{"compound": "titanium niobium germanide TiNb4Ge3", "space_group": "I4/mcm, no. 140", "method": "DFT-r2SCAN", "remark": "metallic, and in good metals electrons carry most of the heat", "Pugh's ductility index (B/G)": 1.96, "longitudinal wave velocity [km/s]": 6.17, "transverse acoustic velocity [km/s]": 3.40, "Debye velocity [km/s]": 3.78, "Debye temperature [K]": 443, "minimum lattice thermal conductivity [W/m-K]": 1.1}
{"compound": "intermetallic La4RuAg", "space_group": "F-43m, no. 216", "method": "DFT-r2SCAN", "remark": "metallic, and in good metals electrons carry most of the heat", "Pugh's ductility index (B/G)": 5.34, "longitudinal wave velocity [km/s]": 2.90, "transverse acoustic velocity [km/s]": 1.12, "Debye velocity [km/s]": 1.27, "Debye temperature [K]": 123, "minimum lattice thermal conductivity [W/m-K]": 0.30}